Compound	Space group	Case	Functional	Remark	Result
Mo2N(001) slab (β phase, Mo/N termination) with Mo(NH)I3 adsorbed	-	-	optB88-vdW//rev-vdW-DF2	the same calculation in rev-vdW-DF2 missed its lab check; the program warned about an electronic state; some starts fell apart, so it may be short-lived	formation energy (against Mo(s), HI(g), NH3(g) and H2(g)) -6.34 eV
Rh	Fm-3m	interstitial Ar, most stable site, Ar next to 4 Rh, Ar taken from Ar gas	r²SCAN+rVV10 on rescaled r²SCAN geometries	not checked against measurements; the small cell strains the interstitial, raising its energy	solution energy (without zero-point energy) 12.47 eV; solution energy (with zero-point energy from r2SCAN) 12.54 eV
MnCl2 (10-14) surface	-	reaction Mn* + TMEDA(g) → Mn(TMEDA)* (TMEDA = tetramethylethylenediamine) at a top Mn atom (originally bonded to 5 Cl), simulation cell with a 1.58 nm² cross-section parallel to the surface	RPBE//r²SCAN+rVV10	not checked against measurements	reaction energy of the ligand's uptake -0.10 eV
bare rutile TiO2(110)	-	ordered monolayer of the thiol C4H10S (R-SH → RS* + H*, R = butyl, H* on a surface anion), molecules packed at 3.49 per nm², 2 to a cell	rev-vdW-DF2	not checked against measurements; sensitive to the slab's thickness; protons moved, so the layer isn't quite the equation's product	reaction energy per molecule (from the uncoated surface and the gas, negative if favourable) -1.17 eV; reaction energy per area (from the uncoated surface and the gas, negative if favourable) -4.1 eV/nm²
gas-phase electron-impact dissociative ionization e + SiFClI2 → SiClI2⁺ + F + 2e	-	-	B2GP-PLYP-D3(BJ)//ωB97X-D3(BJ)	not checked against measurements	thermochemical threshold energy at 0 K 13.55 eV
HF-induced Si–C bond scission in SiF3–CH3 (low-k OSG cluster model) in water	-	no further explicit waters, etchant at 1 mol/L, direct path with no adduct	ωB97M-V/C-PCM//B3LYP-D4	this method missed its lab check	Gibbs energy of the reactant complex relative to the separated reactants (25 °C) 21.7 kJ/mol; Gibbs energy of the transition state relative to the separated reactants (Si-F forms, Si-C breaks and H transfer, 25 °C) 177.4 kJ/mol; Gibbs energy of the product complex relative to the separated reactants (25 °C) -74.7 kJ/mol
clean NiAl(110)	-	O atom (in C3NiO3; bonded to C; O-C 1.17 Å; one of 2 alike) of reacted Ni(CO)4 (split into C3NiO3 (on Al and Ni) and CO (on Ni)), at a coverage of 1.08/nm²	r²SCAN on r²SCAN+rVV10 geometries	other products may be lower	Bader charge of O (ground state) -1.14 e; Bader charge of O (with the core hole, counting its charge) -0.75 e; adsorbate's gain of Bader electrons with the core hole (which overstates the charge transfer) 0.97
AlMe2(OiPr) adsorbed on bare Mo(110)	-	coverage 0.89 per nm², reacted: split into AlC4H10O (on Mo) and CH3 (on Mo), 1 Al-C bond opened	rev-vdW-DF2	the same calculation in r2SCAN+rVV10 missed its lab check; counts from the monomer, though the vapour can be largely dimers; other products may be lower	reactive adsorption energy from the gas (negative if exothermic) -2.97 eV